DFT results

Compound, Space group, System, Theory, Remark, Result
Ca6Pd2Ge, "P31m, No. 157", "Pt_{Pd}, on 1 of 6 sublattice sites", r2SCAN, -, a 7.806 Å; cell length c 4.674 Å; mean dopant-site bond length (CN = 9) 3.149 Å; ΔV_atom/V_atom -0.556 %
CaSnP2O8, "C2/m, No. 12", "Sb_{P}, on 1 of 6 sublattice sites", HSE06, -, a 8.096 Å; b lattice parameter 5.375 Å; cell length c 7.232 Å; mean dopant-site bond length (CN = 4) 1.860 Å; ΔV_atom/V_atom 2.440 %
Pd3Ge4, "R-3m, No. 166", "Cd_{Pd} (next to 7 Ge and 1 Pd), on 1 of 12 sublattice sites", r2SCAN, -, a 3.973 Å; cell length c 27.34 Å; mean dopant-site bond length (CN = 8) 2.775 Å; ΔV_atom/V_atom 2.290 %
Te2As2S, -, two-dimensional crystal, PBEsol, -, a 5.662 Å; b lattice parameter 6.867 Å; geometric thickness (center to center of the outermost atoms) 5.665 Å
GaAl2As3, "Pm, No. 6", "Zn_{Al} (site 4 of 4), x_Zn = 6.25%", r2SCAN, -, a 6.948 Å; b lattice parameter 4.012 Å; cell length c 9.816 Å; mean dopant-site bond length (CN = 4) 2.447 Å; ΔV_atom/V_atom -0.136 %
trirutile Ta2VO6, -, "Li_{V}, on 1 of 4 sublattice sites", r2SCAN, not the ground state, a 4.746 Å; cell length c 9.122 Å; mean dopant-site bond length (CN = 6) 2.131 Å; ΔV_atom/V_atom -0.952 %
CaPt4Ga6, P-6m2, "Si substituting for Ga (5-fold site), 1 in 18", r2SCAN, -, a 7.466 Å; cell length c 3.859 Å; mean dopant-site bond length (CN = 5) 2.488 Å; ΔV_atom/V_atom -0.558 %
TaZn2Al5, "C2/m, No. 12", "Ni_{Zn}, x_Ni = 12.5%", r2SCAN, -, a 5.573 Å; b lattice parameter 5.383 Å; cell length c 8.543 Å; mean dopant-site bond length (CN = 12) 2.781 Å; ΔV_atom/V_atom -0.969 %
MgZn3O4, Pmc21, "P substituting for O (site 3 of 4), 1 in 16", r2SCAN, -, a 3.258 Å; b lattice parameter 11.47 Å; cell length c 5.249 Å; mean dopant-site bond length (CN = 4) 2.286 Å; ΔV_atom/V_atom 3.821 %
Pd3AgS4, "P4_2/m, No. 84", "Se_{S}, on 1 of 16 sublattice sites", r2SCAN, -, a 6.682 Å; cell length c 6.620 Å; mean dopant-site bond length (CN = 4) 2.474 Å; ΔV_atom/V_atom 0.902 %
CaV2Ga4, "I4/mmm, No. 139", -, r2SCAN, -, a 6.649 Å; cell length c 5.140 Å
Ga8PAs7, "R3, No. 146", "Te_{As} (site 1 of 3), on 1 of 14 sublattice sites", PBEsol, -, a 9.793 Å; cell length c 12.04 Å; mean dopant-site bond length (CN = 4) 2.719 Å; ΔV_atom/V_atom 2.088 %
Ba2InO3Br, "P4/nmm, No. 129", -, HSE06, -, a 4.249 Å; cell length c 15.75 Å; calculated density 6.042 g cm⁻³; average distance from each atom to its closest neighbor 2.430 Å; minimum distance between any two atoms 2.079 Å
MgZn5SSe5, "Cm, No. 8", "Sb_{Zn} (site 1 of 5), on 1 of 15 sublattice sites", r2SCAN, -, a 17.57 Å; b lattice parameter 4.016 Å; cell length c 8.153 Å; mean dopant-site bond length (CN = 4) 2.866 Å; ΔV_atom/V_atom 2.495 %
Sc2Cu2Zn, "P4/mbm, No. 127", "In_{Zn}, on 1 of 6 sublattice sites", r2SCAN, -, a 7.074 Å; cell length c 3.409 Å; mean dopant-site bond length (CN = 14) 3.107 Å; ΔV_atom/V_atom 1.161 %
TaMoSe4, Pmma, -, r2SCAN+D3(BJ), -, a 12.90 Å; b lattice parameter 3.377 Å; cell length c 5.858 Å; calculated density 7.714 g cm⁻³; average distance from each atom to its closest neighbor 2.551 Å; average layer-to-layer distance 6.449 Å